Simulation summary

Formula; Space group; Case; Method; Remark; Result
V3Pd2; No. 139; -; PBEsol+DMFT; -; "max. long-lived d moment (PM state) 0.239 μB; largest instantaneous d-shell magnetic moment 1.927 μB"
Hf5Co4Pd; No. 123; neutral missing hafnium atom (VHf) (site 3 of 3), cell size N_atoms = 40; PBEsol+DMFT; -; "max. long-lived d moment (PM state) 0.513 μB; largest instantaneous d-shell magnetic moment 1.511 μB"
CoNi2Al2; -; (001)-oriented slab, ca. 7 Å thick, in the ordered crystal's own setting; PBEsol+DMFT; -; "max. long-lived d moment (PM state) 0.182 μB; largest instantaneous d-shell magnetic moment 1.320 μB; quasiparticle mass enhancement factor m*/mb 1.567"
ZrCo2Al; No. 225; -; PBEsol+DMFT; -; "max. long-lived d moment (PM state) 0.387 μB; largest instantaneous d-shell magnetic moment 1.432 μB"
stannite-type Cu2HgSnSe4; -; niobium incorporated on the tin sublattice (NbSn), 1 of 4 replaced; PBEsol+DMFT; -; "max. long-lived d moment (PM state) 0.541 μB; largest instantaneous d-shell magnetic moment 1.756 μB"
FeCo5; Cmmm; (010) surface, 10.5 Å film; PBEsol+DMFT; -; "max. long-lived d moment (PM state) 2.104 μB; largest instantaneous d-shell magnetic moment 2.528 μB"
Heusler TiCo2Al; No. 225; chromium incorporated on the titanium sublattice (CrTi), 1 of 8 replaced; PBEsol+DMFT; -; "max. long-lived d moment (PM state) 2.862 μB; largest instantaneous d-shell magnetic moment 3.249 μB"
TaNi7; No. 225; neutral missing nickel atom (VNi) (next to 12 Ni), cell size N_atoms = 32; PBEsol+DMFT; -; "max. long-lived d moment (PM state) 0.439 μB; largest instantaneous d-shell magnetic moment 1.056 μB"
C40 vanadium disilicide; No. 181; -; PBEsol+DMFT; -; "max. long-lived d moment (PM state) 0.209 μB; largest instantaneous d-shell magnetic moment 1.831 μB; quasiparticle mass enhancement factor m*/mb 1.216"
Co4NiSi10; No. 139; iridium incorporated on the cobalt sublattice (IrCo) (site 2 of 2), Ir doping level: 25%; PBEsol+DMFT; -; "max. long-lived d moment (PM state) 0.062 μB; largest instantaneous d-shell magnetic moment 1.280 μB"
Ru2PtAl3 (010); No. 65; slab thickness = 12.6 Å; PBEsol+DMFT; -; "max. long-lived d moment (PM state) 0.117 μB; largest instantaneous d-shell magnetic moment 1.418 μB; quasiparticle mass enhancement factor m*/mb 1.138"
ZrPd2In (110); No. 225; slab thickness = 4.6 Å; PBEsol+DMFT; -; "max. long-lived d moment (PM state) 0.000 μB; largest instantaneous d-shell magnetic moment 0.766 μB; quasiparticle mass enhancement factor m*/mb 1.010"
VSiSb (100); No. 129; slab thickness = 7.0 Å; PBEsol+DMFT; -; "max. long-lived d moment (PM state) 1.813 μB; largest instantaneous d-shell magnetic moment 2.540 μB"
Pd4Ni5; No. 139; neutral missing palladium atom (VPd), cell size N_atoms = 27; PBEsol+DMFT; -; "max. long-lived d moment (PM state) 0.697 μB; largest instantaneous d-shell magnetic moment 1.060 μB"
FeCo8; C2/m; -; PBEsol+DMFT; -; "max. long-lived d moment (PM state) 1.709 μB; largest instantaneous d-shell magnetic moment 2.353 μB; quasiparticle mass enhancement factor m*/mb 2.292"
Hf3Zr2VN6; P4mm; neutral N vacancy (site 4 of 6), 48-atom cell; PBEsol+DMFT; not the ground state; "max. long-lived d moment (PM state) 2.376 μB; largest instantaneous d-shell magnetic moment 2.716 μB"
ordered Sr0.5Ca0.5CuO2; No. 139; -; PBEsol+DMFT; -; "max. long-lived d moment (PM state) 0.208 μB; largest instantaneous d-shell magnetic moment 0.777 μB; quasiparticle mass enhancement factor m*/mb 1.881"
ScInCrF6 (100); No. 5; slab thickness = 8.7 Å; PBEsol+DMFT; -; "max. long-lived d moment (PM state) 3.921 μB; largest instantaneous d-shell magnetic moment 3.952 μB"
ZrNbTe4; No. 164; -; PBEsol+DMFT; -; "max. long-lived d moment (PM state) 0.279 μB; largest instantaneous d-shell magnetic moment 1.792 μB"
gamma-CuTi-type TiAg; -; -; PBEsol+DMFT; -; "max. long-lived d moment (PM state) 0.054 μB; largest instantaneous d-shell magnetic moment 1.672 μB"
Mg3CrPt12; No. 123; -; PBEsol+DMFT; -; "max. long-lived d moment (PM state) 3.601 μB; largest instantaneous d-shell magnetic moment 3.833 μB"
ScAu; -; (110) film, about 14 Å thick, with Mn for the outermost Sc; PBEsol+DMFT; -; "max. long-lived d moment (PM state) 3.893 μB; largest instantaneous d-shell magnetic moment 3.949 μB"
Hf3Ti2TaN6; No. 12; -; PBEsol+DMFT; -; "max. long-lived d moment (PM state) 0.143 μB; largest instantaneous d-shell magnetic moment 1.453 μB; quasiparticle mass enhancement factor m*/mb 1.131"
Nb3Co8Al; P3m1; -; PBEsol+DMFT; -; "max. long-lived d moment (PM state) 0.297 μB; largest instantaneous d-shell magnetic moment 1.751 μB"